First-principles data

| formula | symmetry | method | elastic bulk modulus [GPa] | G-modulus [GPa] | modulus of elasticity [GPa] |
|---|---|---|---|---|---|
| Y3ThAs4 | Cmmm | r²SCAN+rVV10 | 90 | 59 | 144 |